We ran MACE-MPA-0 (machine-learned potential) on CaPtGeSi2 in I4mm and found that its enthalpy of formation is -0.62 eV per atom.

When Au1 Hf2 Pt1 in P21/m, #11 is calculated with BEEF-vdW (remark: doubtful: it includes the strain energy of another functional's geometry), the enthalpy of formation is -0.71 eV per atom.

When Ba3 Pb5 in Cmcm, #63 is calculated with PBEsol, the enthalpy of formation is -0.56 eV per atom.

When Cu3 Mn1 Te4 in P-43m, #215 is calculated with MACE-MPA-0 (machine-learned potential), the enthalpy of formation is -0.15 eV per atom.

We ran r2SCAN on Cu2 Ga1 Ge1 La1 in P4/nmm, #129 and found that its enthalpy of formation is -0.57 eV per atom.

When Lu4PdPt3Si4 in C2 is calculated with BEEF-vdW (remark: doubtful: it includes the strain energy of another functional's geometry), the enthalpy of formation is -0.96 eV per atom.

We ran r2SCAN on Cs4 H5 K1 in R-3m, #166 and found that its enthalpy of formation is -0.26 eV per atom.

We ran PET-OMAD-S+D3(BJ) (machine-learned potential) on a sheet of In2 S1 Se1 in Imm2, #44 (1 layer) and found that its enthalpy of formation is -0.41 eV per atom.

We ran r2SCAN on BeZn2STe2 in P63mc and found that its enthalpy of formation is -0.64 eV per atom.

We ran PET-OMAD-S (machine-learned potential) on Ti2PdPt in C2/m and found that its enthalpy of formation is -0.77 eV per atom.

When NbMnIrAl in F-43m is calculated with PBEsol, the enthalpy of formation is -0.53 eV per atom.

When Bi2 Ga1 Hf1 Ta2 Zr3 in Amm2, #38 is calculated with MACE-MPA-0 (machine-learned potential), the enthalpy of formation is -0.24 eV per atom.